Computed values

* monoclinic HfO2, Cu interstitial, total magnetization (μB): 0 for q = +1, 1 for q = 0: DFT-r2SCAN (remark: one charge is never the lowest (negative U); from an extrapolated curve; such barriers missed their lab check, and real ones can be far lower) height of the crossing point above the initial-state minimum in the configuration coordinate diagram, electron capture at q = +1 0.08 eV, Eb (Marcus), electron capture, q = +1 0.09 eV